First-principles data

Task: estimate the LAK with a full core hole on r2SCAN geometries result for an O atom (neighbours Ga at 1.90 Å (which has 4 O), Ga at 1.94 Å (4 O), Ga at 2.03 Å (6 O), In at 2.38 Å (6 O); 3.9 Å from the defect) at an O vacancy (charge +2; the missing O was bonded to 3 Ga; nearest metals Ga at 2.2 Å, Ga at 2.2 Å, Ga at 2.8 Å, Ga at 2.9 Å and Ga at 3.5 Å) in amorphous indium gallium oxide with an atomic In:Ga ratio of 1:1 (smeared by 1 eV, energy axis anchored to the peak position measured for ZnO) (remark: such values missed their lab check; a learned potential made the glass).
Answer: onset of the O K-edge absorption (where the cross-section reaches 0.25 Mb) 532.95 eV, centroid of the O K-edge absorption (over 528 to 548 eV) 538.48 eV, peak energy of the O K-edge absorption (1st of 2 peaks) 535.1 eV and peak energy of the O K-edge absorption (2nd of 2 peaks) 539.2 eV

Q: What does LAK on r2SCAN geometries give for tellurium-doped In₂O₃ (Ia-3) containing 9.5×10²⁰ cm⁻³ of substitutional Te_In (3.12% of that sublattice) (ordered array of neutral impurities, 6 nearest-neighbor O, pure host's r2SCAN lattice, local symmetry 3, spin-orbit coupling neglected) (remark: not checked against measurements; another form is close in energy, and other methods may prefer it)?
A: The Fermi level above the conduction band edge is 0.864 eV.